the gas-phase ligand exchange Si(CH3)3(N(CH3)2) + GeH4 → SiH(CH3)2(N(CH3)2) + GeH3CH3; CCSD(T)//ωB97X-D3(BJ) (remark: not checked against measurements); enthalpy of reaction at 298 K: 17.2 kJ mol⁻¹
Ta/Mo(211) (single adatom); transition-state theory on RPBE with r2SCAN+rVV10's prefactor (remark: the same calculation in r2SCAN+rVV10 missed its lab check on barriers); hopping rate per path in the second easiest direction at 25 °C: 1.9e-31 s⁻¹; hopping rate per path in the second easiest direction at 100 °C: 8.7e-23 s⁻¹; hopping rate per path in the second easiest direction at 250 °C: 6.3e-13 s⁻¹; hopping rate per path in the second easiest direction at 400 °C: 1.9e-07 s⁻¹
Al(CH$_{3}$)$_{2}$Cl* dissociation to Al(CH$_{3}$)$_{2}$* + Cl* on the Al/Ni termination of NiAl(110), EtCp-precovered at 3.0 nm⁻², 1.64 nm² cell; harmonic transition-state theory on optB88-vdW//rev-vdW-DF2 (remark: the same calculation in rev-vdW-DF2 missed its lab check on clean surfaces' barriers; it may split as it lands; getting through the layer probably has a higher barrier; may be too fast, as any rise to the separated fragments isn't counted); decadic logarithm of the forward rate coefficient in s⁻¹ at 200 °C: -1.4; decadic logarithm of the forward rate coefficient in s⁻¹ at 300 °C: 0.8; decadic logarithm of the forward rate coefficient in s⁻¹ at 400 °C: 2.4
Cl* on Al-terminated Ni$_{2}$Al$_{3}$(10-11) (* = surface-bound atom); detailed balance with unit sticking on optB88-vdW//rev-vdW-DF2 (remark: the same calculation in rev-vdW-DF2 missed its lab check on binding energies); base-10 logarithm of the desorption rate constant in s⁻¹ at 200 °C: -31.8; base-10 logarithm of the desorption rate constant in s⁻¹ at 300 °C: -23.8; base-10 logarithm of the desorption rate constant in s⁻¹ at 400 °C: -18.2